Calculated properties

r2SCAN meta-GGA gives TaAs [I41md] a volume per atom of 17.4 A^3/atom.
DFT-LDA predicts that ZrSHCl [R3m] has a formation energy from the elements of -1.57 eV per atom.
revTPSS gives In2S2Te [Immm] (on the lattice of Lu2S2Te) an average DOS within approximately ±0.2 eV of the Fermi level of 0.157 states/eV per atom.
r2SCAN meta-GGA gives Sc2PBi [P63/mmc] (at 1 GPa) an average DOS within approximately ±0.2 eV of the Fermi level of 0.438 states/eV per atom.
r2SCAN meta-GGA predicts that monoclinic WMoSiGe₃ [Cm, No. 8] (-1% uniaxial strain along [100]) has a lowest q = 0 optical phonon frequency ν_opt (minus sign if imaginary) of 127.8 cm⁻¹.
r2SCAN meta-GGA gives rhombohedral BeZn₃Te₄ [R3m, No. 160] a static ε_r of 9.9.
GGA-PBEsol predicts that tetragonal GeSi₅ [I4̄m2, No. 119] (at 1 GPa) (remark: doubtful: two programs disagree under PBEsol) has a c-axis phonon thermal conductivity κ_ph at room temperature of 45.90 W m⁻¹ K⁻¹.
r²SCAN+D3(BJ) predicts that VNIF3 [P-1] has a volume per atom of 18.8 A^3/atom.